DFT results

| Crystal | Symmetry | System | Theory | Remark | Result |
|---|---|---|---|---|---|
| KMg4SbBi2 | #123 | uniaxial strain ∥ [001]: +0.8% | r2SCAN | - | V/N 31.6 Å³/atom |
| Lu4Pd3PtP4 | Fmm2 | - | PBEsol | - | V/N 17.6 Å³/atom |
| Zn2GeSiP4 | I-4 | - | r2SCAN | - | lattice parameter along the a axis 5.412 Å; unit cell dimension c 10.60 Å; crystal density 3.803 g/cc; avg. NN distance rNN 2.293 Å; average distance between Zn and its 4 nearest neighbours 2.361 Å |
| MnZnCo2Se4 | #111 | - | PBEsol | doubtful | bulk modulus B 42 GPa |